h-boron nitride, complex formed by an O-for-N substitution and antisite B on the N sublattice, q=0, S=1/2, approx. C1, expt. lattice | r2SCAN on HSE06 geometries | spin population summed over all B atoms 0.81 electrons | spin population summed over all N atoms 0.18 electrons | spin population summed over all O atoms 0.01 electrons
alpha-quartz silica (P3221), complex formed by an interstitial Na atom and a B-for-Si substitution, charge state -1, total spin 1/2, approximate point group C1 | HSE06 (remark: this charge is never the stable one) | spin population summed over all B atoms 0.00 electrons | spin population summed over all Na atoms 0.00 electrons | spin population summed over all O atoms 0.46 electrons | spin population summed over all Si atoms 0.54 electrons
4H-silicon carbide (P63mc), complex formed by a Mg-for-Si substitution and a B-for-Si substitution, 4H structure, complex on a Si k-site and a second Si k-site, net charge 0, spin state S = 3/2, approximate point group C1 | DD-PBE0 on HSE06 geometries (remark: the ground state is unsure) | spin population summed over all B atoms 0.01 electrons | spin population summed over all C atoms 2.71 electrons | spin population summed over all Mg atoms 0.15 electrons | spin population summed over all Si atoms 0.13 electrons
diamond cubic Si (Fd-3m), B on Si's site next to interstitial Ni, charge 0, spin 1/2, about Cs symmetry | HSE06 | spin population summed over all B atoms 0.05 electrons | spin population summed over all Ni atoms 0.81 electrons | spin population summed over all Si atoms 0.14 electrons